Calculated properties

Formula  Symmetry  System  measured  Method  Remark  Highest Γ-point phonon frequency [cm-1]
Pb₅C₂Ge₃  R3m  -  -  PET-OMAD-S (machine-learned potential)  without LO-TO splitting  446
MgZnGa  I4mm  -  -  WC  without LO-TO splitting  267
TaMo15  Pm-3m  -  -  DFT-PBEsol  without LO-TO splitting  269
hcp Mg  -  -  highest zone-centre phonon 7.23 THz, or 241 cm⁻¹ (hcp, 290 K, Γ3+ mode, from force-constant fit to measured phonon data)  DFT (LDA)  without LO-TO splitting  256
In₂BAl₂N₅  I4̄m2  -  -  PET-OMAD-S (machine-learned potential)  without LO-TO splitting  894
Al₂Ni₃Mn  P4/mmm  -  -  SevenNet-l3i5 (machine-learned potential)  without LO-TO splitting  291
Cd₂PCl  R3m  -  -  PET-OMAD-S (machine-learned potential)  without LO-TO splitting  304
As₂S₂Se  Immm  -  -  DFT (LDA)  without LO-TO splitting  264
ordered ZrTaSi₀.₂₅Ge₀.₇₅  Pm  -  -  DFT-PBEsol  without LO-TO splitting  382
Fe2PtNi3  R-3m  -  -  EAM (force field)  without LO-TO splitting  304
dhcp Al  -  +1.5% biaxial strain in the (0001) plane  -  EAM (force field)  without LO-TO splitting  315
SnAg₂S₂Te  Imm2  -  -  PET-OMat-S (machine-learned potential)  without LO-TO splitting  321
C12H10I2ZnN2O4  P-1  -  -  rVV10  doubtful: the cell isn't fully relaxed; without LO-TO splitting  3128
InNi₂  C2/m  -  -  MACE-MPA-0 (machine-learned potential)  without LO-TO splitting  214
InPtTi  P6̄2m  -  -  MACE-MPA-0 (machine-learned potential)  without LO-TO splitting  217
ScGa3C3  P63/mmc  -  -  DFT-PBEsol  without LO-TO splitting  694
C₁₈H₁₀Te₄  P1̄  at 4.5 GPa  -  rVV10  without LO-TO splitting  3187
Bi₂CF₂  P3̄m1  -  -  DFT-r2SCAN  without LO-TO splitting  366
Mg2SbAs3  Cmc21  -  -  PET-OMat-S+D3(BJ) (machine-learned potential)  without LO-TO splitting  291
MoV₄  R3̄m  -  -  DFT-PBEsol  without LO-TO splitting  266
YbSe  Pm-3m  -  -  SevenNet-l3i5 (machine-learned potential)  without LO-TO splitting  99
PtWHf₂  P4/mmm  -  -  BEEF-vdW  without LO-TO splitting  172
GaCu₄Zr  F4̄3m  -  -  DFT-PBEsol  without LO-TO splitting  344
L12 TiPd3  Pm-3m  +2.4% biaxial strain in the (111) plane  -  DFT-HSE06  without LO-TO splitting  215